First-principles data

According to r2SCAN, monoclinic NiCoIr10 (No. 8) has a calculated Eg of 0.0 eV.
At the HSEsol level, the (101) surface of Sr2Cu (I4/mcm) (10.3 Å film) shows a calculated Eg of 0.0 eV.
According to HSE06, the orthorhombic CuLaO3(010) surface (No. 57) (12.6 Å film) has a calculated Eg of 2.0 eV.
At the vdW-DF3-opt2 level, tetragonal Hg3SnS4 (No. 121) shows a calculated Eg of 0.5 eV.
According to vdW-DF3-opt1, the rhombohedral Al2ScYN4(11-20) surface (No. 160) (4.7 Å film) has a calculated Eg of 1.1 eV.
According to r2SCAN, the (100) surface of Sc4SiTe3 (I4/mmm) (8.5 Å film) has a calculated Eg of 0.0 eV.
At the rVV10 level, tetragonal Ca2HFCl2 (No. 115) shows a calculated Eg of 4.2 eV.
At the HISS level, the monoclinic InHg2Se(110) surface (No. 12) (3.9 Å film) shows a calculated Eg of 1.2 eV.